DFT results

[GGA-PBE] WSTe, two-dimensional crystal, two layers, turned 180°, S over Te (remark: doubtful): E_vac − E_VBM = 3.03 eV
[r2SCAN+D3(BJ)] indium monotelluride, two-dimensional crystal, two layers, turned 180°, Te over Te: E_vac − E_VBM = 5.43 eV
[r²SCAN] tin disulfide, two-dimensional crystal, two layers, turned 180°, S over S: E_vac − E_VBM = 7.05 eV
[PBE+D3(BJ)] Sb2SeTe2, two-dimensional crystal, two layers, turned 180°, Te over Se (remark: doubtful): E_vac − E_VBM = 5.31 eV
[PBE+D3(BJ)] GaInSeTe, two-dimensional crystal, two layers, parallel, Se over a hollow (remark: doubtful): E_vac − E_VBM = 4.78 eV
[DFT-LDA] PtSSe, sheet (remark: doubtful): E_vac − E_VBM = 6.53 eV
[HSE06@PBE] indium monosulfide, two-dimensional crystal, two layers, parallel, S over In: E_vac − E_VBM = 6.54 eV
[DFT-LDA] SnSSe, two-dimensional crystal (remark: doubtful): E_vac − E_VBM = 6.16 eV
[rev-vdW-DF2] MoTe2, sheet, two layers, turned 180°, Te over Mo: E_vac − E_VBM = 5.04 eV
[HSE] zirconium disulfide, two-dimensional crystal, two layers, turned 180°, S over a deeper S: E_vac − E_VBM = 6.99 eV
[r²SCAN] HgGeSe2, sheet (remark: doubtful): E_vac − E_VBM = 5.76 eV
[LAK] WSSe, two-dimensional crystal, two layers, parallel, S over a hollow (remark: doubtful): E_vac − E_VBM = 4.28 eV